DFT results

Within DD-PBE0, interstitial F in amorphous In-Zn oxide (In:Zn = 1:2) (at a site where it rests at charge -1 as a fluoride ion, with F bonded to In at 2.21 Å, In at 2.26 Å, Zn at 2.28 Å, Fermi level at the conduction band minimum, against ½F2) (remark: a learned potential made the glass; not checked against measurements; one site in one model) is found to have an energy required to form the defect in charge state -1 of -3.09 eV.
EtCp adsorbed on Ir(211) was studied in optB88-vdW//rev-vdW-DF2 (remark: the same calculation in rev-vdW-DF2 missed its lab check), where its formation energy referenced to gas-phase CH<sub>4</sub> and H<sub>2</sub> equals 4.16 eV.
NH<sub>2</sub>NH adsorbed on Rh(111) with an Cl precoverage of 6.0 nm⁻² (slab cell with a surface area of 1.01 nm²) was studied in optB88-vdW//rev-vdW-DF2 (remark: the same calculation in rev-vdW-DF2 missed its lab check on clean surfaces), where its formation energy referenced to gas-phase NH<sub>3</sub> and H<sub>2</sub> equals 0.65 eV and its adsorption energy difference from the bare surface (positive if weaker) equals 0.18 eV.
one N atom replacing one O atom in amorphous In-Ga-Zn oxide (In:Ga:Zn atomic ratio 4:2:3) (O site originally coordinated by Ga (1.85 Å), Zn (1.87 Å) and In (2.14 Å), E<sub>F</sub> at the CBM, referenced to ½N<sub>2</sub> and ½O<sub>2</sub>) was studied in DD-PBE0 (remark: a learned potential made the glass; not checked against measurements, and a related check on crystals missed; a single hole may be bound too weakly; one site in one model), where its energy required to form the defect in charge state 0 equals 4.64 eV.
Within HSE06 (relaxed in HSE06), one N atom replacing one O atom in amorphous In-Ga-Zn oxide (In:Ga:Zn atomic ratio 3:1:2) (O site, original bond lengths Ga–O 1.88 Å, Zn–O 1.98 Å, In–O 2.11 and 2.27 Å, E<sub>F</sub> at the CBM, referenced to ½N<sub>2</sub> and ½O<sub>2</sub>) (remark: a learned potential made the glass; not checked against measurements, and a related check on crystals missed; one site in one model; may include the glass's own relaxation; a lower form of another sort isn't counted) is found to have an energy required to form the defect in charge state 0 of 4.83 eV.
a peroxo species hosting self-trapped holes (charge state +2) in amorphous In-Ga-Zn-O (cation composition 1:1:4) (location: within a few Å of O (VBM site), original bonds: Zn 1.87 Å, Zn 1.94 Å, Zn 1.96 Å, Fermi level: CBM, reference: defect-free film) was studied in HSE06 (remark: a learned potential made the glass; not checked against measurements, and a related check on crystals missed; one site in one model), where its energy required to form the defect in charge state +2 equals 2.70 eV.
Within r²SCAN+rVV10//rev-vdW-DF2, Ru(cyclo[C(CH2CH2)CHCHCHCHCH]) adsorbed on Ru(10-15) (remark: the same calculation in rev-vdW-DF2 missed its lab check) is found to have a formation energy relative to Ru(s), CH<sub>4</sub>(g) and H<sub>2</sub>(g) of 5.96 eV.
TaCp(CO)2 adsorbed on Si-terminated TaSi2(10-12) was studied in optB88-vdW//rev-vdW-DF2 (remark: the same calculation in rev-vdW-DF2 missed its lab check; the surface itself rearranges), where its formation energy relative to Ta(s), CH<sub>4</sub>(g), H<sub>2</sub>O(g) and H<sub>2</sub>(g) equals 6.62 eV.